rVV10 run on monoclinic Ca2CdIBr5 (Cm), -1.2% uniaxial deformation along [010] (remark: without LO-TO splitting) finished: highest-frequency Γ mode without LO–TO splitting = 230 cm⁻¹
mTASK run on trigonal Pt2SeS3 (P-3m1) finished: computed bandgap = 0.9 eV
GFN1-xTB (tight binding) run on monoclinic Mo3S5Te (Cm) (remark: doubtful: it relaxed to a cell whose proportions differ from the given one's by over 8%; without LO-TO splitting) finished: highest-frequency Γ mode without LO–TO splitting = 390 cm⁻¹
PBEsol run on monoclinic PbHg3TeSe3 (Cm) finished: bulk modulus = 15 GPa